Task: estimate the PET-OMat-S (machine-learned potential) result for the (110) surface of Cr3Si (trichromium silicide) (Fm-3m) (slab thickness = 4.0 Å).
Answer: surface energy 2.3 J/m^2

Q: What does LDA give for GeBi2Te4 (R-3m) (remark: doubtful: it includes the strain energy of another functional's geometry)?
A: The formation enthalpy is -0.2 eV per atom.
As measured, GeBi2Te4 (R-3m) has a formation enthalpy of -149.8 kJ/mol (298 K, EMF).